Computed values

TiSnO4 in I-4m2 by PBEsol => lowest optical phonon at the zone centre (negative if imaginary) 107.9 cm⁻¹
V2TiMoSi4 in Pm by MACE-MPA-0 (machine-learned potential) => lowest optical phonon at the zone centre (negative if imaginary) 131.2 cm⁻¹
WAlO4 in Cmmm, -4.5% strain along [001], no Poisson relaxation by HSE06 => lowest optical phonon at the zone centre (negative if imaginary) 137.1 cm⁻¹
BaAu2P4 in Fddd by PBEsol => lowest optical phonon at the zone centre (negative if imaginary) 16.83 cm⁻¹
Cu3Ni2 in C2/m by SevenNet-l3i5 (machine-learned potential) => lowest optical phonon at the zone centre (negative if imaginary) 53.25 cm⁻¹
KCuO in I4/mmm, +3% biaxial strain parallel to (001), zero out-of-plane strain by r2SCAN => lowest optical phonon at the zone centre (negative if imaginary) 64.60 cm⁻¹
Pb2GeSn in Pmm2 by LDA => lowest optical phonon at the zone centre (negative if imaginary) 22.60 cm⁻¹
HfTiAl2 in P4/mmm by PET-MAD-S 1.6 (machine-learned potential) => lowest optical phonon at the zone centre (negative if imaginary) 204.0 cm⁻¹
Cs2SrCdCl6 in Fm-3m, +1.6% biaxial strain parallel to (110), zero out-of-plane strain by PBEsol => lowest optical phonon at the zone centre (negative if imaginary) -31.72 cm⁻¹, mean electronic relative permittivity 2.928, long-wavelength refractive index (mean over directions) 1.711
CaScLi2Ga2 in P-3m1, +3% (0001) biaxial strain by PBEsol => lowest optical phonon at the zone centre (negative if imaginary) 79.17 cm⁻¹
HgMg3Te4 in Amm2, -2% uniaxial strain along [001] by r2SCAN => lowest optical phonon at the zone centre (negative if imaginary) 24.84 cm⁻¹, mean electronic relative permittivity 6.387, long-wavelength refractive index (mean over directions) 2.527
BaIn2Ga2 in I4/mmm, at 2 GPa by r2SCAN => lowest optical phonon at the zone centre (negative if imaginary) 50.84 cm⁻¹
Na2InGaS4 in I-4, fixed Na2InGaSe4 cell by PBEsol => lowest optical phonon at the zone centre (negative if imaginary) 69.60 cm⁻¹, mean electronic relative permittivity 4.634, long-wavelength refractive index (mean over directions) 2.153, birefringence (extraordinary less ordinary index) 0.028
dipotassium disulfide in P6_3/mmc by optPBE-vdW => lowest optical phonon at the zone centre (negative if imaginary) 62.34 cm⁻¹
CdAuSn in F-43m, fixed AgAuSn cell by PBEsol => lowest optical phonon at the zone centre (negative if imaginary) 127.3 cm⁻¹, electron-phonon coupling constant λ 0.340, electrons' mean free path at 300 K 17.67 nm
InVO4 in Cmcm by HSE06 => lowest optical phonon at the zone centre (negative if imaginary) 109.6 cm⁻¹